Calculated properties

Compound, Symmetry, Case, Functional, Remark, Result
As1 O4 Ta1, Pnna, -, PBE0, -, "calculated direct gap Eg,dir 4.979 eV"
Ni9Al2Ge (nickel aluminum germanide), P4/mmm, +2.25% (100) biaxial strain, PBEsol, -, c-axis lattice parameter 10.81 angstrom; mass density 8.178 g/cm^3; mean distance to the closest neighbouring atom 2.477 angstrom; min. Ni–1NN distance 2.475 angstrom; distance from nickel to the furthest atom in its first coordination sphere 2.554 angstrom; (100) out-of-plane strain -2.914 %
MnCoP (manganese cobalt phosphide), Pnma, -, PW91, -, calculated Eg 0.00 eV
Pt-Ni-Al compound PtNiAl2, Pmn2_1, uniaxial strain ε = -4.5% along [010], LDA, -, calculated Eg 0.00 eV
Nb1 Re1 S2 Se2, P3m1, -, r2SCAN+rVV10, -, N(E) within ~0.2 eV of EF 0.740 states/eV per atom
HfMoN2 (hafnium molybdenum nitride), P-3m1, +2% (11-20) biaxial strain, PW91, -, calculated Eg 0.00 eV
HfNbN2 (hafnium niobium nitride), Ama2, -, PBE, -, atomic volume 11.2 Å³/atom
Pt5InP, P4/mmm, -1% biaxial strain in the (110) plane, PBE, -, atomic volume 15.9 Å³/atom
Tl2ZnZrS4 (thallium zinc zirconium sulfide), C2/m, +2% (001) biaxial strain, HSE06@PBE, -, calculated Eg 1.64 eV
NbMoN2, P-3m1, -, PBE, doubtful: it includes the strain energy of another functional's geometry, E_f -0.71 eV/atom
Al1 N1 O4, I-4, -, MACE-MPA-0 (machine-learned potential), -, compression modulus 66 GPa
Y2Ta2O9 (yttrium tantalum oxide), C2/m, -, MACE-MPA-0 (machine-learned potential), -, lowest zone-centre optic mode frequency (negative when imaginary) -432.8 1/cm
BiVS4, P-6m2, spins alternating (10-10) planes, PBE+D3(BJ), -, atomic volume 19.2 Å³/atom
Cd3S2Se, P-3m1, -, HSEsol, -, "calculated direct gap Eg,dir 1.280 eV"
Co-Ru-Pt-Ni compound CoRuPt2Ni4, Pmmm, -, LDA, -, total magnetic moment per atom 0.28 μB/atom
B1 N2 Sc1, R-3m, -, PBE, -, mass density 4.119 g/cm^3; mean distance to the closest neighbouring atom 1.992 angstrom; lattice constant a 2.882 angstrom; c-axis lattice parameter 28.17 angstrom; B-site bond length averaged over the 6 nearest neighbours 1.930 angstrom
NbReB4 (niobium rhenium boride), P-6m2, -, SevenNet-l3i5 (machine-learned potential), -, atomic volume 9.5 Å³/atom
MoN (molybdenum nitride), P6_3/mmc, +0.8% (0001) biaxial strain, PET-OMAD-S (machine-learned potential), -, strain energy 2.271 meV/atom; half-trace of the in-plane stress tensor (compression negative) 4.582 GPa
SnPbS2 (tin lead sulfide), Imma, -, MACE-MPA-0 (machine-learned potential), -, atomic volume 26.2 Å³/atom
WMoS3Se, P3m1, +1% biaxial strain in the (0001) plane, MACE-MPA-0+D3(BJ) (machine-learned potential), -, strain energy 3.287 meV/atom; half-trace of the in-plane stress tensor (compression negative) 2.808 GPa
Ga2SeS, P-6m2, "+2% uniaxial strain along [1-100], other dimensions held", PBE+D3(BJ), -, calculated Eg 0.84 eV
Pt-Pd-Zn compound Pt3PdZn4, Pmm2, +1.5% (001) biaxial strain, PBEsol, -, atomic volume 14.2 Å³/atom
Ge1 Ni1 Pt2, Pmn2_1, -, PBE, -, N(E) within ~0.2 eV of EF 0.746 states/eV per atom
Cd2 S1 Se1, Cm, -0.5% (100) biaxial strain, PBE, -, calculated Eg 0.72 eV